formula  symmetry  case  functional  remark  E$_{vac}$ − E$_{VBM}$ [eV]
monoclinic zinc molybdenum oxide Zn$_{3}$Mo$_{2}$O$_{9}$ (100)  No. 11  top layer 2 O, then O, Zn and Mo, from the bulk band edges  HSE06  -  8.1
trigonal BaIrSbO$_{6}$ (10$\bar{1}$0)  No. 149  top layer half a plane of BaO$_{2}$, then Ir, from the bulk band edges  r²SCAN  -  4.6
CsLa(SO4)2  P21/c  (10-2) surface, ending in 2 O over O, from the bulk band edges  r²SCAN  -  7.9
tetragonal MnGa$_{2}$Se$_{4}$ (manganese gallium selenide)  No. 111  (110) facet, top layer half a plane of MnSe$_{2}$, then Se, from the bulk band edges  r2SCAN+rVV10  -  6.1
rhombohedral barium nickel oxide BaNi$_{4}$O$_{8}$ (01$\bar{1}$2)  No. 166  top layer 2 O, then BaNi$_{2}$, from the bulk band edges  HSE06  -  5.3
orthorhombic La$_{5}$CuTi$_{2}$O$_{7}$S$_{5}$ (101)  No. 62  top layer Cu, then O, from the bulk band edges  HSE06  -  5.1
AgCd2GaSe4  I-42m  (110) surface, ending in Se over 2 Cd, from the bulk band edges  r2SCAN+rVV10  -  5.8
monoclinic NiRe$_{2}$O$_{8}$ (nickel perrhenate)  No. 12  (001) facet, top layer O, then Re, from the bulk band edges  r2SCAN+U+rVV10  -  8.8
BaMg(CO3)2  R-3m  (0001) surface, ending in half a plane of Ba over CO3, from the bulk band edges  r²SCAN  -  3.7
orthorhombic gadolinium molybdenum oxide Gd$_{3}$MoO$_{7}$ (011)  No. 19  top layer half a plane of O, then O, O, 2 O, 2 O, 3 Gd, 2 Mo, 3 Gd, 2 O, 2 O, O, O, 2 O and 2 O, from the bulk band edges  HSE06  -  5.1
monoclinic lutetium yttrium oxide LuYO$_{3}$ (11$\bar{1}$)  No. 5  top layer LuO$_{3}$, then Lu$_{2}$YO$_{3}$, from the bulk band edges  HSE06  -  6.1
monoclinic Zn$_{2}$(BO$_{3}$)(OH)  No. 4  (001) facet, top layer H, then O, from the bulk band edges  HSE06  -  8.0
hexagonal YCo(CN)$_{6}$ (yttrium hexacyanocobaltate)  No. 194  (0001) facet, top layer half a plane of Co, then 3 C, from the bulk band edges  r²SCAN  -  7.5
monoclinic C$_{6}$H$_{2}$Cl$_{3}$OTl (001)  No. 15  top layer H, then Cl, from the bulk band edges  r2SCAN+rVV10  -  5.2
β-zirconium nitride bromide (0001)  -  top layer Br, then Zr, from the bulk band edges  HSE06  -  6.8
rhombohedral vanadium iron germanide V$_{2}$Fe$_{3}$Ge$_{2}$ (10$\bar{1}$1)  No. 160  top layer half a plane of Ge, then Fe, V, Fe, Ge and Fe, from the bulk band edges  HSE06  -  5.0
tetragonal BiOS (103)  No. 139  top layer O, then S, from the bulk band edges  HSE06  -  5.4
SmBS3  Pna21  (100) surface, ending in half a plane of S over Sm, B, S, S, S, S, B, Sm and 2 S, from the bulk band edges  HSE06  4f levels left out  6.6
orthorhombic LiO$_{3}$ (lithium ozonide)  No. 44  (110) facet, top layer O, then LiO, from the bulk band edges  r²SCAN  -  6.4
orthorhombic barium yttrium zinc oxide BaY$_{2}$ZnO$_{5}$ (011)  No. 62  top layer Zn, then O, from the bulk band edges  HSE06  -  5.3
cubic barium platinum hafnium oxide Ba$_{2}$PtHfO$_{6}$ (100)  No. 225  top layer PtHfO$_{4}$, then Ba$_{2}$O$_{2}$, from the bulk band edges  r²SCAN  -  5.7
Bi2Cu2O2TeS  P4mm  (100) surface, ending in BiCuOS over BiCuOTe, from the bulk band edges  HSE06  -  4.3
BaTeS3  Pnma  (011) surface, ending in half a plane of Te over S, from the bulk band edges  HSE06  -  5.9
Tb2Si2O7  P-1  (01-1) surface, ending in 3 O over O, from the bulk band edges  HSE06  4f levels left out  8.4
AgIn3As2S2  P-4m2  (112) surface, ending in S (out of AsS) over In, As (out of AsS) and AgIn, from the bulk band edges  HSE06  -  6.0
triclinic BaMg$_{2}$(BO$_{3}$)$_{2}$ (001)  No. 2  top layer half a plane of Ba, then O, from the bulk band edges  r²SCAN  -  4.3
rhombohedral GeAs$_{2}$Te$_{4}$ (10$\bar{1}$10)  No. 166  top layer Te, then As, from the bulk band edges  HSE06  -  4.6
half-Heusler GdPtSb (110)  -  top layer GdPtSb, then GdPtSb, from the bulk band edges  HSE06  -  3.7
orthorhombic Zn$_{2}$SiO$_{5}$ (010)  No. 44  top layer 2 O, then 2 Zn, from the bulk band edges  HSE06  -  8.2
K2Y4Cu4Se9  C2/m  (100) surface, ending in half a plane of Se over K, from the bulk band edges  HSE06  -  4.7
BaGdAuSe3  Cmcm  (010) surface, ending in half a plane of Ba over 2 Se, from the bulk band edges  HSE06  -  2.9
Ce3AlTiS7  P63  (10-11) surface, ending in half a plane of S over half a plane of S and Ti, from the bulk band edges  r²SCAN  -  4.6